DFT results

Formula & Space group & Method & Remark & CBM effective mass [m_e] \\
\hline
KRb₂Cu₃As₂ & R-3m & r²SCAN & - & 0.46 \\
CdZn₂HgSTe₃ & Amm2 & rSCAN & - & 0.09 \\
Cd₃PBr₂Cl & Pm & r²SCAN & - & 0.23 \\
CaMgVI6 & P312 & r2SCAN+D3(BJ) & doubtful & 2.93 \\
ScSbSe3 & P21/m & rVV10 & - & 0.67 \\
AgCs2GaF6 & P-3m1 & TASK & - & 0.77 \\
MgHgSnPbP₄ & I-4 & r²SCAN & - & 0.05 \\
CsLiZnO₂ & I-4m2 & r²SCAN & - & 0.35 \\
CsNa₂P & Pmmn & TASK & - & 0.29 \\
KTl₂TaO₄ & Cm & r²SCAN & - & 0.73 \\
SrSbH & R3m & GLLB-SC & - & 0.38 \\
Ca2Li2HfSe5 & C2/m & r²SCAN & - & 0.43 \\